Computed values

| formula | space group | method | result |
|---|---|---|---|
| orthorhombic europium dichloride (EuCl2) | Pnma, orthorhombic | HSE06 | bandgap calculated with the HSE06 hybrid functional 3.37 eV |
| monoclinic Lu2SbS3Br3 | P2_1/m, monoclinic | r²SCAN+D4 | V/N 28.8 Å3/atom |
| rhombohedral BFO | R3c, rhombohedral | PBE | formation energy from the elements -1.21 eV per atom |
| tetragonal EuMo2Al4 | I4/mmm, tetragonal | r2SCAN | magnetic moment 0.94 μ_B/atom |
| orthorhombic NaFe2(PO4)2 | Pmma, orthorhombic | r²SCAN+U | largest site-resolved magnetic moment 3.77 μ_B; magnetization 0.00 T; spin polarization ratio at the Fermi energy (absolute value) 0.0 %; energy gain of the FM state over the most stable alternative spin configuration -9 meV per magnetic atom |
| BeAlB | F-43m | r²SCAN+rVV10 | theoretical bandgap 0.00 eV |
| trigonal PbMg2I6 | P-31m, trigonal | r²SCAN+rVV10 | theoretical bandgap 3.43 eV |
| trigonal MgB2Te2Cl2 | P3m1, trigonal | r²SCAN+rVV10 | formation energy from the elements -0.86 eV per atom |